DFT results

r²SCAN run on BaCu3PSe5 (P1, No. 1) finished: theoretical density = 5.19 g/cc, energy above the convex hull of competing phases = 57 meV/atom, cohesive energy = 3.62 eV/atom, total density of states (TDOS) at EF = 0.29 per eV per atom
r2SCAN+rVV10 run on H4Si9O16 (I-4, No. 82) finished: net spin moment = 0.00 μB/atom
r²SCAN run on Mn2Ga6P (P4/mmm, No. 123) finished: net spin moment = 0.00 μB/atom
r²SCAN run on LaHf4Mo2 (Immm, No. 71) (remark: the magnetic order is undecided) finished: net spin moment = 0.14 μB/atom
r²SCAN run on PaSc2C2 (P-3m1, No. 164) finished: shear modulus G = 51 GPa, Young modulus = 129 GPa
r2SCAN+rVV10 run on CoSi2Bi (P2_1/c, No. 14) finished: theoretical density = 7.52 g/cc, energy above the convex hull of competing phases = 52 meV/atom, cohesive energy = 4.55 eV/atom, total density of states (TDOS) at EF = 0.35 per eV per atom
PBEsol run on Ti8MnAl7 (I4/mmm, No. 139) finished: formation enthalpy = -0.35 eV/atom
r2SCAN+U+rVV10 run on AuCrF7 (P-1, No. 2) finished: mean atomic volume = 13.2 Å^3/atom
r2SCAN+rVV10 run on Mo4Te3 (P2_1/m, No. 11) finished: mean atomic volume = 24.9 Å^3/atom
r²SCAN run on Na2Ba3Pd4O8 (Pm, No. 6) finished: theoretical density = 5.74 g/cc, energy above the convex hull of competing phases = 50 meV/atom, cohesive energy = 4.38 eV/atom
r²SCAN run on Ba3WInP4 (P2_1/c, No. 14) finished: formation enthalpy = -0.93 eV/atom
r²SCAN run on Li2IrTeSe5 (P1, No. 1) finished: mean atomic volume = 23.7 Å^3/atom
r²SCAN run on YMnNi2As2 (P-3m1) finished: theoretical density = 7.25 g/cc, cohesive energy = 4.52 eV/atom, total density of states (TDOS) at EF = 0.473 per eV per atom
r²SCAN run on CaIr3 (P3m1, No. 156) finished: formation enthalpy = -0.36 eV/atom
r2SCAN+rVV10 run on Bi3NbO5 (I4mm) finished: maximum on-site magnetic moment = 0.36 Bohr magnetons, magnetic polarization J = 0.00 T, abs(P(EF)) = 0.00 %, lowest energy among non-FM spin configurations, referenced to FM = -10 meV per magnetic atom
r2SCAN+rVV10 run on B24C3O2 (Cm, No. 8) finished: net spin moment = 0.00 μB/atom